First-principles data

ordered ZnTe$_{0.5}$Se$_{0.5}$ (I-42d), Te_Zn + Zn_Te antisite pair, charge: 0 by r2SCAN+rVV10 → energy to exchange two nearby atoms 5.46 eV
CaCuF4 (I4/mcm), Ca and Cu on each other's sites, charge: 0 by DFT-r2SCAN → energy to exchange two nearby atoms 1.70 eV
PbSn$_{3}$Te$_{4}$ (Cmmm), Pb_Sn + Sn_Pb antisite pair, charge: 0 by r2SCAN+rVV10 → energy to exchange two nearby atoms -0.01 eV
defect spinel Zn$_{2}$Ti$_{3}$O$_{8}$, Ti_Zn + Zn_Ti antisite pair, charge: 0 by DFT-r2SCAN → energy to exchange two nearby atoms 1.37 eV